Task: estimate the PBEsol result for perovskite BaTiO3 with 2 Ta for Ti and 1 Ba vacancy in 8 formula units (lowest arrangement found, stress-free, space group Cm, pseudocubic axes a ≤ b ≤ c) (remark: not checked against measurements; includes local shifts around the defects).
Answer: average polar displacement of Ti along a 0.075 Å, average polar displacement of Ti along b 0.075 Å and average polar displacement of Ti along c 0.124 Å

Task: estimate the PBEsol result for rutile-type TiO2 with 1 substitutional Al on the Ti sublattice and 1 interstitial H per 16-formula-unit cell (minimum-energy configuration among those examined, no residual stress, sp. gr. P1, rutile parent-cell axes (a ≤ b)) (remark: not checked against measurements; the rutile cell can't hold a distortion that may lower it; undoped rutile TiO2 comes out much too soft; includes local shifts around the defects).
Answer: average polar displacement of Ti along a 0.036 Å, average polar displacement of Ti along b 0.003 Å and average polar displacement of Ti along c 0.006 Å

Q: What does LDA give for La-doped anatase TiO2 with 2 La substituting for Ti and 1 oxygen vacancy per 8 formula units (lowest in energy of the arrangements tried, cell shape and volume relaxed, space group P1, parent anatase cell axes with a ≤ b) (remark: not checked against measurements; the anatase cell is probably only metastable; the anatase cell is partly reconstructed; an anion lies between two sites, so this means little; includes local shifts around the defects)?
A: The average polar displacement of Ti along a is 0.003 Å, the average polar displacement of Ti along b is 0.106 Å, the average polar displacement of Ti along c is 0.142 Å and the ionic polarization P_ion (nominal charges) is 27.5 μC cm⁻².

Q: What does r2SCAN+rVV10 give for a perovskite SrTiO3 supercell of 8 formula units with 1 Ti replaced by Mg and another 2 by Ta (lowest-energy configuration found, zero stress, space group P1, pseudocubic axes with a ≤ b ≤ c) (remark: not checked against measurements; its symmetry isn't settled; omits the quantum motion that keeps real SrTiO3 non-polar; includes local shifts around the defects)?
A: The average polar displacement of Ti along a is 0.017 Å, the average polar displacement of Ti along b is 0.017 Å and the average polar displacement of Ti along c is 0.048 Å.

Task: estimate the LDA result for SrTiO3 in the perovskite structure with 1 La and 1 N substituting for Sr and O, respectively, per 8 f.u. (lowest-energy configuration found, zero stress, space group C2, pseudocubic axes with a ≤ b ≤ c) (remark: not checked against measurements; functionals disagree on whether it's polar; omits the quantum motion that keeps real SrTiO3 non-polar; includes local shifts around the defects).
Answer: average polar displacement of Ti along a 0.016 Å, average polar displacement of Ti along b 0.016 Å and average polar displacement of Ti along c 0.000 Å

Q: What does PBEsol give for perovskite-type SrTiO3 ((111) film clamped to the lattice of SrIrO3, space group Cc, pseudocubic axes a ≤ b ≤ c) (remark: not checked against measurements; functionals disagree on how polar it is; its symmetry isn't settled; omits the quantum motion that keeps real SrTiO3 non-polar)?
A: The average polar displacement of Ti along a is 0.073 Å, the average polar displacement of Ti along b is 0.060 Å and the average polar displacement of Ti along c is 0.060 Å.

Q: What does PBEsol give for rutile TiO2 with 1 Ga for Ti and 1 Sb for Ti in 8 formula units (lowest arrangement found, stress-free, space group Imm2, the ideal rutile cell's axes a ≤ b) (remark: not checked against measurements; undoped rutile TiO2 comes out much too soft; includes local shifts around the defects)?
A: The average polar displacement of Ti along a is 0.000 Å, the average polar displacement of Ti along b is 0.000 Å and the average polar displacement of Ti along c is 0.051 Å.

Task: estimate the LDA result for rutile TiO2 with 2 Al for Ti and 1 O vacancy in 16 formula units (lowest arrangement found, (110) film clamped to the lattice of RuO2, space group Cm, the ideal rutile cell's axes a ≤ b) (remark: not checked against measurements; the rutile cell can't hold a distortion that may lower it; for one orientation of the dopants; undoped rutile TiO2 comes out much too soft; includes local shifts around the defects).
Answer: average polar displacement of Ti along a 0.041 Å, average polar displacement of Ti along b 0.041 Å and average polar displacement of Ti along c 0.099 Å

Task: estimate the PBEsol result for BaTiO3 (perovskite, 8 f.u. cell, 2 Sn in place of Ti) (unstressed Cm phase, single quasi-random configuration, pseudocubic frame with a ≤ b ≤ c) (remark: not checked against measurements; includes local shifts around the defects).
Answer: average polar displacement of Ti along a 0.068 Å, average polar displacement of Ti along b 0.068 Å and average polar displacement of Ti along c 0.151 Å

Q: What does r2SCAN+rVV10 give for a coherent, periodic (111) multilayer of perovskite-phase SrTiO3 and LaScO3 (alternating 3 and 1 cation layers, stress-free, space group P1, pseudocubic axes with a ≤ b ≤ c) (remark: not checked against measurements; its symmetry isn't settled; omits the quantum motion that keeps real SrTiO3 non-polar)?
A: The average polar displacement of Ti along a is 0.041 Å, the average polar displacement of Ti along b is 0.038 Å and the average polar displacement of Ti along c is 0.037 Å.

Task: estimate the PBEsol result for anatase TiO2 with 1 Be for Ti and 2 interstitial H in 16 formula units (lowest arrangement found, stress-free, space group P1, the ideal anatase cell's axes a ≤ b) (remark: not checked against measurements; includes local shifts around the defects).
Answer: average polar displacement of Ti along a 0.003 Å, average polar displacement of Ti along b 0.013 Å, average polar displacement of Ti along c 0.006 Å and ionic polarization P_ion (nominal charges) 7.1 μC cm⁻²

Task: estimate the LDA result for a coherent, periodic (111) multilayer of perovskite-phase SrTiO3 and SrSnO3 (2 and 2 cation planes in turn, stress-free, space group Pc, pseudocubic axes a ≤ b ≤ c) (remark: not checked against measurements; omits the quantum motion that keeps real SrTiO3 non-polar).
Answer: average polar displacement of Ti along a 0.010 Å, average polar displacement of Ti along b 0.003 Å, average polar displacement of Ti along c 0.003 Å and ionic polarization P_ion (nominal charges) 0.1 μC cm⁻²

Task: estimate the LDA result for rutile-type TiO2 with 1 substitutional Al on the Ti sublattice and 1 interstitial H per 8-formula-unit cell (lowest-energy configuration found, (101) film coherently strained to IrO2, space group P1, ideal rutile axes) (remark: not checked against measurements; for one orientation of the dopants; undoped rutile TiO2 comes out much too soft; includes local shifts around the defects).
Answer: average polar displacement of Ti along a 0.013 Å, average polar displacement of Ti along b 0.020 Å, average polar displacement of Ti along c 0.042 Å and ionic polarization P_ion (nominal charges) 7.7 μC cm⁻²

Q: What does LDA give for a coherent rutile TiO2/SnO2 multilayer with periodic (100) stacking (1 and 1 cation planes in turn, stress-free, space group Cmm2, the ideal rutile cell's axes) (remark: not checked against measurements; undoped rutile TiO2 comes out much too soft)?
A: The average polar displacement of Ti along a is 0.000 Å, the average polar displacement of Ti along b is 0.000 Å and the average polar displacement of Ti along c is 0.094 Å.

Q: What does r2SCAN+rVV10 give for BaTiO3 (perovskite, 8 f.u. cell, 7 Zr in place of Ti) (single SQS, zero stress, space group P1, pseudocubic axes with a ≤ b ≤ c) (remark: not checked against measurements; functionals disagree on whether it's polar; its symmetry isn't settled; includes local shifts around the defects)?
A: The average polar displacement of Ti along a is 0.040 Å, the average polar displacement of Ti along b is 0.039 Å and the average polar displacement of Ti along c is 0.040 Å.

Task: estimate the r2SCAN+rVV10 result for a rutile cell of 8 TiO2 formula units with 2 Ti replaced with Lu and 1 O atom removed (Imm2 symmetry, lowest in energy of the configurations tested, relaxed at zero stress, axes as in ideal rutile (a ≤ b)) (remark: not checked against measurements; undoped rutile TiO2 comes out much too soft; includes local shifts around the defects).
Answer: average polar displacement of Ti along a 0.070 Å, average polar displacement of Ti along b 0.070 Å, average polar displacement of Ti along c 0.000 Å and ionic polarization P_ion (nominal charges) 9.6 μC cm⁻²

Q: What does r2SCAN+rVV10 give for CaTiO3 (perovskite, 8 f.u. cell, 6 Hf in place of Ti) (single SQS, zero stress, space group P1, pseudocubic axes with a ≤ b ≤ c) (remark: not checked against measurements; includes local shifts around the defects)?
A: The average polar displacement of Ti along a is 0.013 Å, the average polar displacement of Ti along b is 0.002 Å and the average polar displacement of Ti along c is 0.129 Å.

Task: estimate the PBEsol result for BaTiO3 (perovskite, 8 f.u.) with H interstitial (×2) and Ba vacancy (×1) defects (lowest-energy configuration found, zero stress, space group P1, pseudocubic axes with a ≤ b ≤ c) (remark: not checked against measurements; includes local shifts around the defects).
Answer: average polar displacement of Ti along a 0.029 Å, average polar displacement of Ti along b 0.112 Å and average polar displacement of Ti along c 0.122 Å

Q: What does PBEsol give for Sr-doped anatase TiO2 with 1 Sr substituting for Ti and 1 oxygen vacancy per 16 formula units (most stable configuration found, fully relaxed, Pm symmetry, ideal anatase axes, a ≤ b) (remark: not checked against measurements; includes local shifts around the defects)?
A: The average polar displacement of Ti along a is 0.015 Å, the average polar displacement of Ti along b is 0.000 Å and the average polar displacement of Ti along c is 0.036 Å.

Q: What does PBEsol give for SrTiO3 (perovskite, 8 f.u. cell, 4 Ca in place of Sr) (single SQS, (111) film under 0% biaxial strain, space group P1, pseudocubic axes a ≤ b ≤ c) (remark: not checked against measurements; the perovskite cell's tilts and polarity may come from its cation order; omits the quantum motion that keeps real SrTiO3 non-polar; includes local shifts around the defects)?
A: The average polar displacement of Ti along a is 0.000 Å, the average polar displacement of Ti along b is 0.034 Å and the average polar displacement of Ti along c is 0.149 Å.

Task: estimate the PBEsol result for perovskite BaTiO3 with 2 substitutional La_Ba and 1 V_Ba in 8 formula units (lowest-energy config. found, stress = 0, SG Cm, pseudocubic a ≤ b ≤ c) (remark: not checked against measurements; functionals disagree on how polar it is; includes local shifts around the defects).
Answer: average polar displacement of Ti along a 0.064 Å, average polar displacement of Ti along b 0.071 Å and average polar displacement of Ti along c 0.071 Å

Q: What does LDA give for SrTiO3 (perovskite, 4 f.u. cell, 3 Ba in place of Sr) (lowest arrangement found, (001) film at -1% biaxial strain, space group P4mm, pseudocubic axes a ≤ b) (remark: not checked against measurements; functionals give different space groups; for one orientation of the dopants; omits the quantum motion that keeps real SrTiO3 non-polar; includes local shifts around the defects)?
A: The average polar displacement of Ti along a is 0.000 Å, the average polar displacement of Ti along b is 0.000 Å and the average polar displacement of Ti along c is 0.118 Å.

Q: What does LDA give for a rutile cell of 16 TiO2 formula units with 2 Ti replaced with Er and 1 O atom removed (minimum-energy configuration among those examined, no residual stress, sp. gr. P1, rutile parent-cell axes (a ≤ b)) (remark: not checked against measurements; the rutile cell can't hold a distortion that may lower it; undoped rutile TiO2 comes out much too soft; includes local shifts around the defects)?
A: The average polar displacement of Ti along a is 0.042 Å, the average polar displacement of Ti along b is 0.034 Å and the average polar displacement of Ti along c is 0.018 Å.

Q: What does PBEsol give for rutile TiO2 ((100) film at +0.5% biaxial strain, space group C2, the ideal rutile cell's axes) (remark: not checked against measurements; its symmetry isn't settled; undoped rutile TiO2 comes out much too soft)?
A: The average polar displacement of Ti along a is 0.000 Å, the average polar displacement of Ti along b is 0.000 Å, the average polar displacement of Ti along c is 0.001 Å and the ionic polarization P_ion (nominal charges) is 0.2 μC cm⁻².